DFT results

At the DD-PBE0 on HSE06 geometries level, a phosphorus atom occupying a nitrogen lattice site adjacent to a manganese atom occupying a gallium lattice site in GaN (charge 0, spin 2, about C3v symmetry, nucleus: N with 3 Ga at 1.92 to 1.94 Å and 1 Mn at 1.99 Å, 1.99 Å from the atom with the most spin, mean of 3 alike) shows an isotropic part of the nitrogen-14 hyperfine tensor of 0.59 MHz, a ¹⁴N dipolar HFCC A_dip (A∥ = A_iso + 2A_dip) of -0.38 MHz, a ¹⁴N NQCC of -1.15 MHz and an atomic spin population (Voronoi partitioning) of 0.054 electrons.
According to PBEsol on HSE06 geometries, Co on B's site in BN in F-43m (charge -1, spin 3/2, about Td symmetry, nucleus: N with 3 B at 1.50 Å and 1 Co at 1.82 Å, 1.82 Å from the atom with the most spin, mean of 4 alike) has an isotropic part of the nitrogen-14 hyperfine tensor of 1.05 MHz, a ¹⁴N dipolar HFCC A_dip (A∥ = A_iso + 2A_dip) of 2.13 MHz, a ¹⁴N NQCC of -1.59 MHz and an atomic spin population (Voronoi partitioning) of 0.127 electrons.
At the r2SCAN on HSE06 geometries level, a zinc atom occupying an aluminum lattice site adjacent to an yttrium atom occupying an aluminum lattice site in AlN (charge 0, spin 1/2, about Cs symmetry, nucleus: N with 4 Al at 1.85 to 1.91 Å, 2.85 Å from the atom with the most spin, mean of 2 alike) (remark: in a test radical the isotropic part was over 25% off the all-electron value) shows an isotropic part of the nitrogen-14 hyperfine tensor of 1.10 MHz and a ¹⁴N dipolar HFCC A_dip (A∥ = A_iso + 2A_dip) of 1.45 MHz.
According to DD-PBE0 on HSE06 geometries, a niobium atom occupying a silicon lattice site in β-Si3N4 (charge 0, spin 1/2, about Cs symmetry, nucleus: N with 2 Si at 1.71 Å and 1 Nb at 2.02 Å, 2.02 Å from the atom with the most spin) has an isotropic part of the nitrogen-14 hyperfine tensor of -1.43 MHz, a ¹⁴N dipolar HFCC A_dip (A∥ = A_iso + 2A_dip) of 2.59 MHz, a ¹⁴N NQCC of -1.66 MHz and an atomic spin population (Voronoi partitioning) of 0.057 electrons.
At the DD-PBE0 on HSE06 geometries level, N on O's site next to N on O's site in rutile SnO2 in P42/mnm (charge +1, spin 1/2, about C1 symmetry, nucleus: N with 1 N at 1.42 Å and 3 Sn at 2.14 to 2.23 Å, part of the defect, 1.42 Å from the atom with the most spin) (remark: this charge is never the stable one) shows an isotropic part of the nitrogen-14 hyperfine tensor of 1.22 MHz, a ¹⁴N dipolar HFCC A_dip (A∥ = A_iso + 2A_dip) of 9.68 MHz and an atomic spin population (Voronoi partitioning) of 0.179 electrons.